Computed values

molybdenum ditelluride, 2D form, +0.8% uniaxial strain in its plane, at right angles to a shortest lattice vector | LDA | lowest optical phonon at the zone centre (negative if imaginary): 119.6 cm⁻¹
hexagonal boron nitride, +2% uniaxial strain along [11-20] | GFN1-xTB (tight binding) | lowest optical phonon at the zone centre (negative if imaginary): 18.47 cm⁻¹
Cd2ZnTe3 (Imm2, #44), -0.75% uniaxial strain along [001] | bond-order (force field) | lowest optical phonon at the zone centre (negative if imaginary): 61.57 cm⁻¹
Li2PtOsO6 (R-3, #148) | MACE-MPA-0 (machine-learned potential) | lowest optical phonon at the zone centre (negative if imaginary): 137.3 cm⁻¹
2H-gallium arsenide | r2SCAN | lowest optical phonon at the zone centre (negative if imaginary): 60.84 cm⁻¹
WMoSe4 (P-6m2, #187), -1.5% biaxial strain in the (0001) plane | PBE+D3(BJ) | lowest optical phonon at the zone centre (negative if imaginary): 29.57 cm⁻¹
RbAgI2 (P-3m1) | PET-OMat-S (machine-learned potential) | lowest optical phonon at the zone centre (negative if imaginary): 29.20 cm⁻¹
zinc germanium nitride (R3m, #160) | SevenNet-0+D3(BJ) (machine-learned potential) | lowest optical phonon at the zone centre (negative if imaginary): 127.2 cm⁻¹
cubic magnesium stannide, at 3 GPa | CHGNet 0.3.0 (machine-learned potential) | lowest optical phonon at the zone centre (negative if imaginary): 197.4 cm⁻¹
CoNi3B2 (Fmm2, #42) | PET-OMat-S (machine-learned potential) | lowest optical phonon at the zone centre (negative if imaginary): 132.2 cm⁻¹
Sc3AlN4 (P4/mmm), +1.2% uniaxial strain along [110] | PBEsol | lowest optical phonon at the zone centre (negative if imaginary): -140.6 cm⁻¹
Mg2STe (P3m1), -1.2% biaxial strain in the (11-20) plane | PET-OMAD-S (machine-learned potential) | lowest optical phonon at the zone centre (negative if imaginary): 55.64 cm⁻¹